Computed values

tetragonal Hg2CuBS4 (100) surface in I-4, terminated by S over S
functional: r²SCAN
γ_surf: 0.30 J m-2

orthorhombic cerium osmium boride CeOs2B2 (111) surface in Fddd, terminated by Ce over B
functional: r²SCAN
γ_surf: 1.85 J m-2

β-V2Cu3O8 (111) surface, terminated by O (out of 3 O) over Cu, O, 2 O (out of 3 O) and V
functional: r²SCAN
γ_surf: 0.68 J m-2

tetragonal Ga3CuAs2Se2 (001) surface in P-4m2, terminated by half a layer of Cu over Se
functional: r²SCAN
γ_surf: 0.35 J m-2

rhombohedral lead tin telluride PbSnTe2 (10-11) surface in R-3m, terminated by half a layer of Pb over Te
functional: r2SCAN+rVV10
γ_surf: 0.43 J m-2

monoclinic titanium nitride Ti5N2 (100) surface in C2/c, terminated by half a layer of Ti over Ti and N
functional: r²SCAN
γ_surf: 2.35 J m-2

LiAlCl4 in P21/c, (100) surface, ending in Cl over Li
functional: r²SCAN
γ_surf: 0.07 J m-2

triclinic bismuth zinc fluoride Bi2ZnF12 (001) surface in P-1, terminated by F over F and F
functional: r2SCAN+rVV10
γ_surf: 0.17 J m-2

9R-RuBaO3 (10-14) surface, terminated by half a layer of O over Ru
functional: r²SCAN
γ_surf: 1.02 J m-2

orthorhombic Ca-Cu-Al compound CaCu2Al5 (011) surface in Immm, terminated by half a layer of Ca over Al
functional: r²SCAN
γ_surf: 1.32 J m-2

trigonal calcium magnesium arsenide CaMg5As4 (10-10) surface in P-3m1, terminated by half a layer of CaMg over Mg2As2
functional: r²SCAN
γ_surf: 0.91 J m-2

ReO2F3 in P21/c, (10-4) surface, ending in OF (out of ReO2F2) over ReOF (out of ReO2F2) and F
functional: r2SCAN+rVV10
γ_surf: 0.17 J m-2

tetragonal Ni-Pt compound NiPt (112) surface in I41/amd, terminated by NiPt over NiPt
functional: r²SCAN
γ_surf: 1.74 J m-2

tetragonal Sm-Zn-Al compound SmZn2Al2 (101) surface in I4/mmm, terminated by half a layer of Sm over Al
functional: r²SCAN
γ_surf: 1.51 J m-2

monoclinic titanium sulfide Ti5S8 (20-1) surface in C2/m, terminated by half a layer of Ti over 4 S
functional: r²SCAN
γ_surf: 0.63 J m-2

trigonal Sc3As2S (10-10) surface in P-3m1, terminated by Sc (out of ScAs) over As (out of ScAs) and ScS
functional: r²SCAN
γ_surf: 1.38 J m-2

La8CoRuRh2 in P2/m, (10-1) surface, ending in 2 La over 2 La and CoRuRh2
functional: r²SCAN
γ_surf: 0.66 J m-2

PtPb in P63/mmc, (10-11) surface, ending in half a plane of Pt over Pb
functional: r²SCAN
γ_surf: 0.91 J m-2

rhombohedral plutonium sulfide PuS (10-11) surface in R-3m, terminated by half a layer of Pu over S
functional: r²SCAN
γ_surf: 1.53 J m-2

monoclinic CuBSeS (010) surface in Cc, terminated by Se over Cu
functional: r²SCAN
γ_surf: 0.35 J m-2

tetragonal niobium cobalt silicide Nb4CoSi (100) surface in P4/mcc, terminated by half a layer of Si over Nb
functional: r²SCAN
γ_surf: 2.80 J m-2

orthorhombic rubidium cobalt sulfide Rb2Co3S4 (101) surface in Ibam, terminated by S over S
functional: r²SCAN
γ_surf: 0.49 J m-2

rhombohedral zirconium aluminum carbide ZrAl8C7 (10-14) surface in R-3m, terminated by half a layer of Al over C
functional: r²SCAN
γ_surf: 1.66 J m-2

Ba4Ga4SnSe12 in P-421c, (001) surface, ending in 2 Se over 2 Se
functional: r2SCAN+rVV10
γ_surf: 0.58 J m-2